{"formula": "ordered Cs0.5Rb0.5CdAs", "sg": "P4mm", "xc": "LDA", "remark": "doubtful: it includes the strain energy of another functional's geometry", "formation enthalpy [eV atom⁻¹]": -0.41}